DFT results

| compound | method | cell volume per atom [Å3/atom] |
|---|---|---|
| Heusler Ni2HfAl | LAK | 14 |